DFT results

## rhombohedral Mo3Te4 (R-3, #148)
r2SCAN+rVV10 results
current spin polarization (I_maj − I_min)/(I_maj + I_min): 0.0 %
root mean square Fermi velocity: 1.97 10⁵ m/s
lowest intraband plasma frequency over all polarization directions: 0.83 eV
ρ0λ: 82.0 10⁻¹⁶ Ω m²
ρλ along the best axis: 70.8 10⁻¹⁶ Ω m²
product of bulk resistivity and mean free path along the least favourable axis: 119.9 10⁻¹⁶ Ω m²

## rhombohedral La4RuCuI2 (R-3m, #166)
DFT (r2SCAN) results
largest local moment: 0.19 μB
magnetization: 0.07 T
magnitude of the spin polarisation of the Fermi-level density of states: 3 %
energy gain of the FM state over the most stable alternative spin configuration: 11 meV per magnetic atom

## sulvanite Cu3NbSe4
DFT (r2SCAN) results
formation energy: -0.6 eV/atom

## Cu9Ga13S24 (P-4)
HSE06+D3 results
calculated direct gap Eg^dir: 1.75 eV
mass density: 4.34 g/cm³
E_hull (compound itself excluded from the hull): 4 meV/atom

## monoclinic TaAs2 (C2/m, #12)
r2SCAN with spin-orbit coupling results
Eg (r2SCAN+SOC): 0.00 eV
topological Eg (r2SCAN): 0.00 eV

## rhombohedral Ba2(BH4)As (R3m, #160)
r2SCAN+D3 results
formation energy: -0.8 eV/atom

## triclinic Zr(SCN)2Cl2 (P-1, #2)
DFT (r2SCAN) results
ε_inf: 3.97

## NbOBr2 (C2)
r2SCAN+rVV10, averaged at 300 K results
average hole effective mass: 7.50 m_e